DFT results

NiSi [Pnma, orthorhombic], isolated 1.17 nm thick (010) slab, 7 atomic layers, with 3.5 H atoms/nm² adsorbed in an ordered layer on the top face, 300 K, current along [001] | r2SCAN meta-GGA (remark: not checked against measurements) | width-normalized ballistic conductance: 5.39 G₀/nm | area-normalized ballistic conductance: 0.357 ×10¹⁵ S/m² | specific ballistic conductance (G/A) divided by its bulk value: 0.711 | relative conductivity σ/σ_bulk (constant-τ approximation, same τ for both): 0.379 | ballistic conductance normalized to the clean-film value in the same crystallographic direction: 0.801